Compound; System; Method; Remark; Result
one palladium atom on an unsupported 1H-TaS2 monolayer with a pair of sulfur vacancies stacked directly above one another in the two faces; -; rev-vdW-DF2; "not checked against measurements; leaving the opening costs more"; barrier to cross the sheet from its landing position 1.25 eV
free pair of neutral palladium and barium atoms; lowest state identified, atoms colliding head-on, vs. initial relative kinetic energy; scalar-relativistic ωB97M-V; not checked against measurements; "r_min at 1 eV 1.946 Å; r_min at 3 eV 1.852 Å; r_min at 10 eV 1.677 Å; r_min at 30 eV 1.468 Å; r_min at 100 eV 1.212 Å; r_min at 300 eV 0.981 Å"